WC gives a (010) surface slab of Mg2BN2Br (about 10 Å thick) an ionisation energy of 5.13 eV. HSEsol predicts that monoclinic AuLiP2(010) in C2/m, no. 12 (4.8 Å film) has a theoretical minimum direct band gap of 2.165 eV.